Simulation summary

According to PBEsol on HSE06 geometries, an Al-on-Zr substitution next to interstitial H (Al_Zr–H_i) in monoclinic ZrO2 (P2_1/c) (charge +1, spin 1/2, about C1 symmetry, nucleus: O with 3 Zr at 2.05 to 2.17 Å, 2.67 Å from the atom with the most spin) (remark: a lower, rearranged state exists) has a ¹⁷O Fermi contact term of -6.51 MHz, an anisotropic ¹⁷O hyperfine coupling constant b (A∥ = a + 2b) of -14.9 MHz, a ¹⁷O quadrupole coupling constant of -1.15 MHz and a Voronoi spin population of the atom of 0.096 electrons.
According to r2SCAN on HSE06 geometries, a Ba-on-Hf substitution next to interstitial F (Ba_Hf–F_i) in monoclinic HfO2 (P2_1/c) (charge 0, spin 1/2, about C1 symmetry, nucleus: O with 1 O at 1.45 Å, 2 Hf at 2.09 to 2.77 Å and 1 Ba at 2.70 Å, part of the defect, 4.78 Å from the atom with the most spin) (remark: a lower, rearranged state exists; in a test radical the isotropic part was over 25% off the all-electron value) has a ¹⁷O Fermi contact term of -1.37 MHz and an anisotropic ¹⁷O hyperfine coupling constant b (A∥ = a + 2b) of -1.59 MHz.
At the r2SCAN on HSE06 geometries level, Cl on O's site next to Ga on Al's site in alpha-Al2O3 (R-3c) (charge 0, spin 1/2, about C1 symmetry, nucleus: O with 3 Al at 1.81 to 1.90 Å and 1 Ga at 2.03 Å, 2.03 Å from the atom with the most spin) (remark: this charge is never the stable one; in a test radical the isotropic part was over 25% off the all-electron value) shows a ¹⁷O Fermi contact term of -153 MHz and an anisotropic ¹⁷O hyperfine coupling constant b (A∥ = a + 2b) of -18.4 MHz.
At the PBEsol on HSE06 geometries level, a Li-on-Mg substitution next to a N-on-O substitution (Li_Mg–N_O) in rocksalt MgO (charge +3, spin 1/2, about Cs symmetry, nucleus: O with 1 N at 1.36 Å and 4 Mg at 2.13 to 2.41 Å, 1.36 Å from the atom with the most spin, mean of 2 alike) shows a ¹⁷O Fermi contact term of -8.51 MHz, an anisotropic ¹⁷O hyperfine coupling constant b (A∥ = a + 2b) of -29.2 MHz, a ¹⁷O quadrupole coupling constant of -11.7 MHz and a Voronoi spin population of the atom of 0.166 electrons.
At the r2SCAN on HSE06 geometries level, Fe on Ga's site next to S on O's site in β-Ga2O3 (C2/m) (charge 0, spin 5/2, on the O site with 3 Ga at a mean 1.91 Å and the Ga site with 6 O at a mean 2.00 Å, about C1 symmetry, nucleus: O with 3 Ga at 1.86 to 2.10 Å and 1 Fe at 2.15 Å, 2.15 Å from the atom with the most spin) (remark: in a test radical the isotropic part was over 25% off the all-electron value) shows a ¹⁷O Fermi contact term of -11.8 MHz and an anisotropic ¹⁷O hyperfine coupling constant b (A∥ = a + 2b) of -2.67 MHz.
At the HSE06 level, a Cr-on-Hf substitution (Cr_Hf) in ordered Hf0.5Zr0.5O2 (Pc) (polar orthorhombic phase, Hf and Zr in alternate (001) planes, charge +1, spin 1/2, about C1 symmetry, nucleus: O with 1 Cr at 1.86 Å and 2 Zr at 2.10 to 2.21 Å, 1.86 Å from the atom with the most spin) (remark: may be spin-contaminated) shows a ¹⁷O Fermi contact term of 0.61 MHz, an anisotropic ¹⁷O hyperfine coupling constant b (A∥ = a + 2b) of -9.39 MHz, a ¹⁷O quadrupole coupling constant of -5.00 MHz, a η_EFG of 0.57, a Voronoi spin population of the atom of 0.023 electrons and a p-orbital spin population in the atom's PAW sphere of 0.011 electrons.
According to HSE06, a Bi-on-Si substitution (Bi_Si) in alpha-quartz SiO2 (P3_221) (charge 0, spin 1/2, about C1 symmetry, nucleus: O with 1 Si at 1.61 Å and 1 Bi at 2.02 Å, 3.38 Å from the atom with the most spin) has a ¹⁷O Fermi contact term of -50.3 MHz, an anisotropic ¹⁷O hyperfine coupling constant b (A∥ = a + 2b) of -18.6 MHz, a ¹⁷O quadrupole coupling constant of -5.90 MHz, a η_EFG of 0.57, a Voronoi spin population of the atom of 0.101 electrons and a s contribution to the site's PAW-sphere spin magnetisation of 0.006 electrons.
At the DD-PBE0 on HSE06 geometries level, Ge on La's site next to Ge on La's site in hexagonal La2O3 (P-3m1) (charge -1, spin 1/2, about C1 symmetry, nucleus: O with 1 Ge at 1.78 Å and 2 La at 2.42 to 2.59 Å, 1.78 Å from the atom with the most spin) (remark: this charge is never the stable one) shows a ¹⁷O Fermi contact term of -42.8 MHz, an anisotropic ¹⁷O hyperfine coupling constant b (A∥ = a + 2b) of -18.5 MHz, a ¹⁷O quadrupole coupling constant of -5.34 MHz and a Voronoi spin population of the atom of 0.107 electrons.
According to PBEsol on HSE06 geometries, an Ag-on-Zn substitution next to a N-on-O substitution (Ag_Zn–N_O) in wurtzite ZnO (P6_3mc) (charge +2, spin 1, about Cs symmetry, nucleus: O with 1 N at 1.26 Å and 2 Zn at 2.11 Å, 1.26 Å from the atom with the most spin) has a ¹⁷O Fermi contact term of -8.54 MHz, an anisotropic ¹⁷O hyperfine coupling constant b (A∥ = a + 2b) of 18.5 MHz, a ¹⁷O quadrupole coupling constant of -7.32 MHz and a Voronoi spin population of the atom of 0.413 electrons.
At the PBEsol on HSE06 geometries level, a Co-on-Ti substitution (Co_Ti) in antiferrodistortive SrTiO3 (charge -1, spin 2, about C1 symmetry, nucleus: O with 1 Ti at 1.87 Å, 1 Co at 2.01 Å and 4 Sr at 2.68 to 2.80 Å, 2.01 Å from the atom with the most spin, mean of 4 alike) (remark: the ground state is unsure; some of the distortion may be the host's own) shows a ¹⁷O Fermi contact term of -15.4 MHz, an anisotropic ¹⁷O hyperfine coupling constant b (A∥ = a + 2b) of -3.30 MHz, a ¹⁷O quadrupole coupling constant of -1.51 MHz and a Voronoi spin population of the atom of 0.103 electrons.
According to PBEsol on HSE06 geometries, an Al-on-Sn substitution next to a N-on-O substitution (Al_Sn–N_O) in cassiterite (SnO2) (charge -1, spin 1/2, about C2v symmetry, nucleus: O with 3 Sn at 2.05 to 2.07 Å, 3.22 Å from the atom with the most spin, mean of 2 alike) has a ¹⁷O Fermi contact term of 2.60 MHz, an anisotropic ¹⁷O hyperfine coupling constant b (A∥ = a + 2b) of 0.29 MHz, a ¹⁷O quadrupole coupling constant of 6.23 MHz and a Voronoi spin population of the atom of -0.004 electrons.
According to HSE06, an oxygen divacancy (V_O–V_O) in zircon-type ZrSiO4 (charge -1, spin 1/2, about C2 symmetry, nucleus: O with 1 Si at 1.63 Å and 2 Zr at 2.14 to 2.27 Å, 4.03 Å from the atom with the most spin, mean of 2 alike) (remark: this charge is never the stable one) has a ¹⁷O Fermi contact term of -2.09 MHz, an anisotropic ¹⁷O hyperfine coupling constant b (A∥ = a + 2b) of -0.35 MHz, a Voronoi spin population of the atom of 0.004 electrons and a p-orbital spin population in the atom's PAW sphere of 0.001 electrons.
At the DD-PBE0 on HSE06 geometries level, an Al-on-Y substitution next to a N-on-O substitution (Al_Y–N_O) in cubic Y2O3 (Ia-3) (charge 0, spin 1/2, on the Y site with 6 O at a mean 2.28 Å, about C1 symmetry, nucleus: O with 3 Y at 2.17 to 2.20 Å, 2.83 Å from the atom with the most spin) shows a ¹⁷O Fermi contact term of -12.6 MHz, an anisotropic ¹⁷O hyperfine coupling constant b (A∥ = a + 2b) of -7.52 MHz, a ¹⁷O quadrupole coupling constant of 0.77 MHz and a Voronoi spin population of the atom of 0.045 electrons.
According to DD-PBE0 on HSE06 geometries, Zn on Ti's site in rutile TiO2 (P42/mnm) (charge -1, spin 1/2, about Cs symmetry, nucleus: O with 3 Ti at 1.93 to 1.98 Å, 2.68 Å from the atom with the most spin, mean of 2 alike) (remark: this charge is never the stable one) has a ¹⁷O Fermi contact term of -3.72 MHz, an anisotropic ¹⁷O hyperfine coupling constant b (A∥ = a + 2b) of -5.26 MHz, a ¹⁷O quadrupole coupling constant of 1.52 MHz and a Voronoi spin population of the atom of 0.029 electrons.
At the PBEsol on HSE06 geometries level, Ag on Ge's site in rutile GeO2 (P42/mnm) (charge -1, spin 1, about D2h symmetry, nucleus: O with 3 Ge at 1.86 to 1.90 Å, 4.38 Å from the atom with the most spin, mean of 2 alike) shows a ¹⁷O Fermi contact term of -9.96 MHz, an anisotropic ¹⁷O hyperfine coupling constant b (A∥ = a + 2b) of -1.62 MHz, a ¹⁷O quadrupole coupling constant of 7.59 MHz and a Voronoi spin population of the atom of 0.019 electrons.
According to r2SCAN on HSE06 geometries, an Y-on-Hf substitution next to an Y-on-Hf substitution (Y_Hf–Y_Hf) in zircon-type HfSiO4 (charge 0, spin 1, about C2h symmetry, nucleus: O with 1 Si at 1.62 Å, 1 Hf at 2.10 Å and 1 Y at 2.33 Å, 2.88 Å from the atom with the most spin, mean of 4 alike) (remark: in a test radical the isotropic part was over 25% off the all-electron value) has a ¹⁷O Fermi contact term of -2.20 MHz and an anisotropic ¹⁷O hyperfine coupling constant b (A∥ = a + 2b) of -2.81 MHz.
According to DD-PBE0 on HSE06 geometries, Os on In's site in bixbyite In2O3 (Ia-3) (charge +3, spin 1, on the In site with 6 O at a mean 2.19 Å, about C2 symmetry, nucleus: O with 1 Os at 1.85 Å and 3 In at 2.38 to 2.44 Å, 1.85 Å from the atom with the most spin, mean of 2 alike) has a ¹⁷O Fermi contact term of -4.73 MHz, an anisotropic ¹⁷O hyperfine coupling constant b (A∥ = a + 2b) of -9.00 MHz, a ¹⁷O quadrupole coupling constant of -6.01 MHz and a Voronoi spin population of the atom of 0.113 electrons.